{"compound": "wurtzite GaN", "space_group": "P63mc", "system": "Zn on Ga's site next to interstitial F, charge 0", "method": "r²SCAN", "remark": "such values missed their lab check", "N 1s XPS binding energy shift from the pristine host (initial-state approximation, one atom 3.6 Å away from the defect center) [eV]": 0.16}